First-principles data

We ran PBEsol on SnPbSi3Ge5 (P1) and found that its mixing enthalpy with respect to C2 Sn₂Si₃Ge₅ and C2 Pb₂Si₃Ge₅ is 0.895 meV/atom.